DFT results

HSE06 hybrid DFT predicts that Cu10Pd4CoFe in C2/m, monoclinic (remark: doubtful: it includes the strain energy of another functional's geometry) has a formation energy of 0.00 eV/atom.
PET-OMat-S (machine-learned potential) predicts that Mn2Cr4CAs in P-3m1, trigonal has a formation energy of 0.15 eV/atom.
GGA-PBEsol predicts that CrNb3C2N2 in P3m1, trigonal (NSP calculation) has a computed band gap of 0.00 eV.
rMS-RPBEl predicts that CdSnSTe in P21/m has a computed band gap of 0.00 eV.